Relaxed structures from a DFT study of the reaction TiCpCl3* → TiCpCl2* + Cl* on Si-terminated C54-TiSi2(111) precovered with 3.7 N(CH3)2 per nm²

They can include metastable forms and reference structures, such as a clean host or a free molecule. Learned potentials proposed many of the starting structures, and made any amorphous part.

A slab (C10H30N5Si48Ti24), relaxed in rev-vdW-DF2 with the first 30 atoms held:
117
Lattice="11.8869 0 0 -3.2621 11.4608 0 0 0 27.5" pbc="T T F"
Si 0.07 2.651 6
Si 6.014 2.651 6
Si 2.945 6.471 6
Si 8.889 6.471 6
Si -0.123 10.292 6
Si 5.82 10.292 6
Si 3.042 1.896 6.934
Si 8.986 1.896 6.934
Si -0.026 5.716 6.934
Si 5.917 5.716 6.934
Si 2.849 9.536 6.934
Si 8.792 9.536 6.934
Ti 5.072 0.384 7.256
Ti 11.016 0.384 7.256
Ti 2.004 4.204 7.256
Ti 7.947 4.204 7.256
Ti -1.065 8.024 7.256
Ti 4.879 8.024 7.256
Ti -0.968 3.448 8.19
Ti 4.975 3.448 8.19
Ti 1.907 7.269 8.19
Ti 7.85 7.269 8.19
Ti -1.162 11.089 8.19
Ti 4.782 11.089 8.19
Si 1.062 1.936 8.512
Si 7.005 1.936 8.512
Si 3.937 5.757 8.512
Si 9.88 5.757 8.512
Si 0.868 9.577 8.512
Si 6.812 9.577 8.512
Si 0.929 5.019 9.437
Si 6.852 5.015 9.432
Si 3.796 8.844 9.447
Si 3.993 1.196 9.461
Si 9.93 1.206 9.455
Si -2.14 8.856 9.458
Si 2.934 3.444 9.711
Si 8.86 3.466 9.698
Si -0.152 7.277 9.73
Si 5.794 7.28 9.735
Si 2.735 11.093 9.718
Si 8.668 11.099 9.732
Si -0.065 2.679 10.556
Si 5.883 2.674 10.589
Si 8.813 6.544 10.597
Si 2.861 6.554 10.57
Si -0.23 10.336 10.57
Si 5.708 10.382 10.584
Ti 7.927 1.209 11.118
Ti -1.048 4.994 11.086
Ti 4.876 4.983 11.102
Ti 1.796 8.823 11.112
Ti 7.725 8.824 11.104
Ti 1.976 1.193 11.174
Ti 4.995 0.416 11.894
Ti 7.793 4.137 11.879
Ti 1.918 4.187 11.879
Ti 10.888 0.419 11.965
Ti -1.169 8.013 11.989
Ti 4.798 8.009 12.023
Si 6.872 6.498 12.144
Si 3.951 2.696 12.219
Si 9.916 2.752 12.208
Si 0.905 6.534 12.15
Si -2.258 10.333 12.158
Si 3.751 10.376 12.195
Si 9.22 5.984 12.933
Si 3.204 6.125 12.922
Si 6.131 9.974 12.93
Si 0.075 10.239 12.941
Si 0.311 2.451 13.059
Si 6.203 2.579 13.219
H 8.126 0.783 14.097
N -1.892 7.146 14.103
N 4.02 7.237 14.107
N 6.753 11.26 14.064
H 8.259 8.329 14.319
H 2.396 8.6 14.266
H -0.222 5.871 14.447
H 5.544 5.796 14.477
H 2.485 1.589 14.618
H 8.652 10.46 14.575
C 8.989 0.604 14.749
N 0.637 2.578 14.791
C 9.078 7.935 14.934
C 3.178 8.155 14.895
H 4.854 0.824 15.028
H 9.414 1.578 15.039
N 6.199 2.44 14.971
C -0.83 6.614 14.978
C 5.001 6.591 15.005
C 7.798 10.946 15.055
H 10.74 3.6 15.227
H 7.559 4.024 15.191
H -0.173 7.441 15.301
H 3.801 8.97 15.302
C 1.877 2.103 15.376
H 5.731 7.342 15.355
H -2.258 8.771 15.393
H 11.418 0.427 15.496
H 8.639 0.082 15.661
C 5.464 1.435 15.712
C -0.24 3.238 15.735
H 8.648 7.314 15.745
H 2.701 7.618 15.738
H 2.476 2.936 15.795
C 6.99 3.314 15.813
H -1.271 6.139 15.875
H 4.491 6.152 15.883
H 7.404 10.299 15.863
H 1.673 1.387 16.199
H 0.261 4.101 16.215
H 6.149 0.753 16.257
H 7.71 2.743 16.435
H 4.793 1.899 16.463
H -0.548 2.547 16.547
H 6.347 3.894 16.506
